Calculations on the reaction Si-N + H2O → Si-OH + H-N of one molecule with one Si-N bond in amorphous Si36N22C28H54 (SiCN:H, [H] = 39 at.%) (at one 1.77 Å bond picked as typical, with the attacked Si bonded to 1 N and 3 C, and the leaving N to 3 Si at angles of 113° and 119° to the bond, with the molecule beside it, before it reacts) with r2SCAN+rVV10 (remark: the glass is a bond-switching model) yield an interatomic distance from the attacked Si center to the leaving-group N of 1.77 Å, a Si–O distance (attacked atom to the molecule's O) of 4.94 Å, a distance between the attacking molecule's oxygen and the transferring hydrogen of 0.97 Å and a distance between the leaving-group nitrogen and the transferring hydrogen of 3.92 Å.